* Ca2Pt3O8 (space group R-3m), neutral Cu interstitial, 26-atom cell, from the pure elements: PET-OMat-S (machine-learned potential) E$_f$ 1.45 eV
* cubic ordered Ba$_{0.25}$Sr$_{0.75}$F$_2$ (space group Pm$\bar{3}$m), point defect Ba$_{\mathrm{i}}^{0}$, 24-atom cell, chemical potentials of the pure elements: DFT (r2SCAN) E$_f$ 4.68 eV
* hexagonal ordered AlSe$_{0.5}$S$_{0.5}$ (space group P$\bar{6}$m2), point defect V$_{\mathrm{Al}}^{0}$ (next to 1 Al and 3 Se), 32-atom cell, chemical potentials of the pure elements: PBE+D3(BJ) E$_f$ 2.49 eV
* orthorhombic LaY$_3$N$_4$ (space group Cmmm), point defect V$_{\mathrm{La}}^{0}$, 32-atom cell, chemical potentials of the pure elements: DFT (PBEsol) E$_f$ 7.47 eV
* trigonal Te (space group P3121), neutral F interstitial, 27-atom cell, from the pure elements: DFT (r2SCAN) (remark: doubtful: it includes the strain energy of another functional's geometry) E$_f$ -1.49 eV
* orthorhombic IrMoO$_5$ (space group Amm2), point defect V$_{\mathrm{O}}^{0}$ (next to 1 Ir and 2 Mo), 28-atom cell, chemical potentials of the pure elements: DFT (r2SCAN) (remark: doubtful: it includes the strain energy of another functional's geometry) E$_f$ 3.52 eV
* orthorhombic HfSn$_3$O$_8$ (space group C222), point defect Hf$_{\mathrm{i}}^{0}$, 36-atom cell, chemical potentials of the pure elements: PET-OMat-S+D3(BJ) (machine-learned potential) E$_f$ -0.06 eV
* rhombohedral InGaAsBi (space group R3m), point defect V$_{\mathrm{Bi}}^{0}$, 28-atom cell, chemical potentials of the pure elements: DFT (LDA) (remark: doubtful: it includes the strain energy of another functional's geometry) E$_f$ 2.71 eV
* rhombohedral Li$_2$Si (space group R$\bar{3}$m), point defect V$_{\mathrm{Si}}^{0}$, 24-atom simulation cell, Si-rich chemical potentials: r2SCAN+D3(BJ) (remark: doubtful: it includes the strain energy of another functional's geometry) E$_f$ 1.34 eV
* hexagonal TiS (space group P$\bar{6}$m2), point defect Ti$_{\mathrm{S}}^{0}$, 36-atom simulation cell, Ti-rich chemical potentials: DFT (r2SCAN) E$_f$ 3.09 eV
* BiSbTe$_3$, point defect Sb$_{\mathrm{Te}}^{0}$ (next to 3 Bi and 3 Sb) in a sheet, 20-atom cell, chemical potentials of the pure elements: DFT (PBEsol) E$_f$ 1.12 eV
* SnPtSSe3 (space group P3m1), neutral S vacancy, 24-atom cell, from the pure elements: MACE-MPA-0 (machine-learned potential) (remark: doubtful: it includes the strain energy of another functional's geometry) E$_f$ 1.11 eV
* tetragonal ordered Sn$_{0.5}$Ge$_{0.25}$Si$_{0.25}$ (space group P$\bar{4}$m2), point defect V$_{\mathrm{Ge}}^{0}$, (001) biaxial strain ε = +0.5%, 32-atom cell, relative to the pure elements: PBE+D3 (remark: doubtful: it includes the strain energy of another functional's geometry) E$_f$ 1.47 eV
* cubic ordered Zn$_{0.25}$Cd$_{0.75}$Se (space group P$\bar{4}$3m), point defect H$_{\mathrm{i}}^{0}$, 32-atom cell, chemical potentials of the pure elements: revPBE (remark: doubtful: it includes the strain energy of another functional's geometry) E$_f$ 2.15 eV
* trigonal Ga$_3$P$_2$As (space group P3m1), point defect As$_{\mathrm{P}}^{0}$ (site 2 of 2), 24-atom cell, chemical potentials of the pure elements: DFT (r2SCAN) E$_f$ 0.15 eV
* chalcopyrite ZnGeP$_2$, point defect V$_{\mathrm{P}}^{0}$, 32-atom cell, chemical potentials of the pure elements: DFT (PBEsol) E$_f$ 2.10 eV